gaseous Ru(acac)(cod)⁺, triplet, cation of: (acetylacetonato)(1,5-cyclooctadiene)ruthenium by PBE0-D3(BJ)//ωB97X-D3(BJ) => electronic energy of the singlet relative to the triplet 0.41 eV
gaseous TaMe4⁻, triplet, anion of: tetramethyltantalum by PBE0-D3(BJ)//ωB97X-D3(BJ) (remark: the singlet is spin-contaminated, so the true gap is probably about twice this) => electronic energy of the singlet relative to the triplet 0.22 eV
gaseous Nb(NtBu)Br2⁻, triplet, anion of: dibromo(tert-butylimido)niobium by B2GP-PLYP-D3(BJ)//ωB97X-D3(BJ) (remark: the singlet is spin-contaminated, so the true gap may differ much) => electronic energy of the singlet relative to the triplet 0.14 eV
gaseous PtF⁺, triplet, cation of: platinum monofluoride by PBE0-D3(BJ)//ωB97X-D3(BJ) (remark: the singlet is spin-contaminated, so the true gap may differ much; a ground state's spin is unsure) => electronic energy of the singlet relative to the triplet 0.14 eV
gaseous MoO2(acac)⁻, triplet, anion of: (acetylacetonato)dioxomolybdenum by PBE0-D3(BJ)//ωB97X-D3(BJ) (remark: the singlet is spin-contaminated, so the true gap is probably about twice this; a ground state's spin is unsure) => electronic energy of the singlet relative to the triplet 0.03 eV
gaseous VO(OiPr), name: isopropoxooxovanadium by ωB97M-V//ωB97X-D3(BJ) (remark: the singlet is spin-contaminated, so the true gap is probably about twice this) => electronic energy of the singlet relative to the triplet 0.41 eV
gaseous Mo(NtBu)(NH2)⁺, triplet, cation of: amido(tert-butylimido)molybdenum by r2SCAN-D4//ωB97X-D3(BJ) (remark: the singlet is spin-contaminated, so the true gap is probably about twice this) => electronic energy of the singlet relative to the triplet 0.32 eV
gaseous Se(OH)⁺, triplet, cation of: hydroxoselenium by PBE0-D3(BJ)//ωB97X-D3(BJ) (remark: the singlet is spin-contaminated, so the true gap is probably about twice this) => electronic energy of the singlet relative to the triplet 0.30 eV
gaseous PtCl2, name: platinum dichloride by B2GP-PLYP-D3(BJ)//ωB97X-D3(BJ) (remark: the singlet is spin-contaminated, so the true gap is probably about twice this) => electronic energy of the singlet relative to the triplet 0.27 eV
gaseous IrI2⁺, triplet, cation of: iridium diiodide by ωB97M-V//ωB97X-D3(BJ) (remark: the singlet is spin-contaminated, so the true gap is probably about twice this; a ground state's spin is unsure) => electronic energy of the singlet relative to the triplet 0.21 eV
gaseous SF⁺, triplet, cation of: sulfur monofluoride by r2SCAN-D4//ωB97X-D3(BJ) (remark: the singlet is spin-contaminated, so the true gap is probably about twice this) => electronic energy of the singlet relative to the triplet 0.39 eV
gaseous TiCpMe, name: (cyclopentadienyl)(methyl)titanium by r2SCAN-D4//ωB97X-D3(BJ) (remark: the singlet is spin-contaminated, so the true gap is probably about twice this) => electronic energy of the singlet relative to the triplet 0.33 eV
gaseous PtOCl⁻, triplet, anion of: chlorooxoplatinum by B2GP-PLYP-D3(BJ)//ωB97X-D3(BJ) (remark: the singlet is spin-contaminated, so the true gap is probably about twice this) => electronic energy of the singlet relative to the triplet 0.29 eV
gaseous CrBr3⁺, triplet, cation of: chromium tribromide by r2SCAN-D4//ωB97X-D3(BJ) (remark: the singlet is spin-contaminated, so the true gap is probably about twice this; a ground state's spin is unsure) => electronic energy of the singlet relative to the triplet 0.43 eV
gaseous SMe⁺, triplet, cation of: methanethiyl radical by PBE0-D3(BJ)//ωB97X-D3(BJ) (remark: the singlet is spin-contaminated, so the true gap is probably about twice this) => electronic energy of the singlet relative to the triplet 0.38 eV
gaseous RuF5⁺, triplet, cation of: ruthenium pentafluoride by ωB97M-V//ωB97X-D3(BJ) (remark: the singlet is spin-contaminated, so the true gap is probably about twice this) => electronic energy of the singlet relative to the triplet 0.31 eV
gaseous NiMe2, name: dimethylnickel by r2SCAN-D4//ωB97X-D3(BJ) (remark: a ground state's spin is unsure) => electronic energy of the singlet relative to the triplet -0.14 eV
gaseous TaCl2⁻, triplet, anion of: tantalum dichloride by ωB97M-V//ωB97X-D3(BJ) (remark: the singlet is spin-contaminated, so the true gap is probably about twice this; a ground state's spin is unsure) => electronic energy of the singlet relative to the triplet 0.32 eV
gaseous Re(O)H, name: hydridooxorhenium by PBE0-D3(BJ)//ωB97X-D3(BJ) (remark: the singlet is spin-contaminated, so the true gap is probably about twice this; a ground state's spin is unsure) => electronic energy of the singlet relative to the triplet 0.19 eV
gaseous NI2⁻, triplet, in loosely held pieces, anion of: nitrogen diiodide by PBE0-D3(BJ)//ωB97X-D3(BJ) => electronic energy of the singlet relative to the triplet 0.35 eV
gaseous TaBr2⁺, triplet, cation of: tantalum dibromide by PBE0-D3(BJ)//ωB97X-D3(BJ) (remark: the singlet is spin-contaminated, so the true gap is probably about twice this) => electronic energy of the singlet relative to the triplet 0.21 eV
gaseous Ta(OH)2⁺, triplet, cation of: dihydroxotantalum by B2GP-PLYP-D3(BJ)//ωB97X-D3(BJ) (remark: the singlet is spin-contaminated, so the true gap may differ much; a ground state's spin is unsure) => electronic energy of the singlet relative to the triplet 0.10 eV
gaseous Mo(OH)4, name: tetrahydroxomolybdenum by B2GP-PLYP-D3(BJ)//ωB97X-D3(BJ) (remark: the singlet is spin-contaminated, so the true gap may differ much) => electronic energy of the singlet relative to the triplet 0.32 eV
gaseous TiCl3(NH3)⁻, triplet, anion of: amminetrichlorotitanium by r2SCAN-D4//ωB97X-D3(BJ) (remark: the singlet is spin-contaminated, so the true gap is probably about twice this) => electronic energy of the singlet relative to the triplet 0.50 eV
gaseous ZrBr3⁻, triplet, anion of: zirconium tribromide by r2SCAN-D4//ωB97X-D3(BJ) (remark: the singlet is spin-contaminated, so the true gap may differ much; a ground state's spin is unsure) => electronic energy of the singlet relative to the triplet 0.07 eV
gaseous TaOBr, name: bromooxotantalum by B2GP-PLYP-D3(BJ)//ωB97X-D3(BJ) (remark: the singlet is spin-contaminated, so the true gap may differ much; a ground state's spin is unsure) => electronic energy of the singlet relative to the triplet 0.01 eV
gaseous Ni(MeCp)2, name: bis(methylcyclopentadienyl)nickel by PBE0-D3(BJ)//ωB97X-D3(BJ) (remark: the singlet is spin-contaminated, so the true gap is probably about twice this) => electronic energy of the singlet relative to the triplet 0.41 eV
gaseous TaO⁺, triplet, cation of: tantalum monoxide by ωB97M-V//ωB97X-D3(BJ) (remark: the singlet is spin-contaminated, so the true gap is probably about twice this) => electronic energy of the singlet relative to the triplet 0.09 eV
gaseous WOI2, name: diiodooxotungsten by ωB97M-V//ωB97X-D3(BJ) (remark: the singlet is spin-contaminated, so the true gap may differ much) => electronic energy of the singlet relative to the triplet 0.16 eV
gaseous V(OiPr)3, name: triisopropoxovanadium by r2SCAN-D4//ωB97X-D3(BJ) (remark: the singlet is spin-contaminated, so the true gap may differ much) => electronic energy of the singlet relative to the triplet 0.24 eV
gaseous TiClI, name: chloroiodotitanium by r2SCAN-D4//ωB97X-D3(BJ) (remark: the singlet is spin-contaminated, so the true gap is probably about twice this) => electronic energy of the singlet relative to the triplet 0.47 eV
gaseous Mn(MeCp)(CO)2, name: dicarbonyl(methylcyclopentadienyl)manganese by PBE0-D3(BJ)//ωB97X-D3(BJ) (remark: a ground state's spin is unsure) => electronic energy of the singlet relative to the triplet 0.29 eV